DFT results

Compound	Space group	Functional	Result
B2 GdRh	-	DFT (r2SCAN)	volume-normalised absorption cross-section of a small spherical particle in water over 400–700 nm 18 μm²/μm³; volume-normalised absorption cross-section of a small spherical particle in water over 700–1350 nm 6.2 μm²/μm³
Sc11Ir4	Fm-3m	DFT (r2SCAN)	volume-normalised absorption cross-section of a small spherical particle in water over 400–700 nm 12 μm²/μm³; volume-normalised absorption cross-section of a small spherical particle in water over 700–1350 nm 5.9 μm²/μm³
Sn2SiSe4	P21/c	r2SCAN+rVV10	density-of-states mass of conduction electrons 0.95 m_0; effective conduction band density of states (300 K) 2.3e+19 cm⁻³; energy difference between the first and second conduction bands 0.09 eV; hole eff. mass 0.56 m_0; DOS effective mass m*_DOS (holes) 0.60 m_0; N_v at 300 K 1.2e+19 cm⁻³
Nb4SiSb2	I4/mcm	DFT (r2SCAN)	mean ε2 over 800–2500 nm (interband only, no Drude term) 27
Fe4CoGe2	R-3m	r2SCAN + SOC	cobalt orbital moment m_orb for S ∥ c 0.045 Bohr magnetons; m_orb(Co) for M ∥ a 0.052 Bohr magnetons
V3FePt12	P4/mmm	DFT (r2SCAN)	V 3d partial density of states at the Fermi level per eV per V atom 1.62; Fe 3d partial density of states at the Fermi level per eV per Fe atom 0.59; Pt 5d partial density of states at the Fermi level per eV per Pt atom 0.74
BaPt4Ge4	I4/m	DFT (r2SCAN)	cell volume per atom 20.2 A^3/atom
C12H14N2O	P21	r2SCAN+rVV10	energy offset between the first and second valence bands 0.13 eV
KMgI2Cl	P21/m	r2SCAN+rVV10	theoretical energy band gap 4.30 eV
orthorhombic NdCrO3	-	r2SCAN+U	hole effective mass along [100] 3.6 m_0; m*_h,b 4.0 m_0; hole effective mass along the c axis 4.5 m_0
La5Co2Pd	I4/mcm	DFT (r2SCAN)	mean Bader charge on lanthanum atoms 0.90 e; mean Bader charge on cobalt atoms -1.40 e; mean Bader charge on palladium atoms -1.71 e
LiCuNpS3	Cmcm	hybrid DFT (HSE06)	theoretical minimum direct band gap 2.03 eV